Simulation summary

Formula & Symmetry & System & Functional & Result \\
\hline
ScN & - & slab model of the (001) surface, thickness ~11 Å, Y replacing the outermost Sc atoms & PBE & electron affinity (EA) 2.22 eV \\
(10$\bar{1}$0)-oriented YLiSi surface & P$\bar{6}$2m & 6.0 Å thick layer & optB88-vdW & surface energy γ 1.45 J/m^2 \\
CoCu5 & P2/m & (001) surface, 12.4 Å film & PBEsol & net spin moment 0.23 μB/atom \\
(100)-oriented Te$_8$S surface & C2 & 14.7 Å thick layer & PBEsol & electron affinity (EA) 4.20 eV \\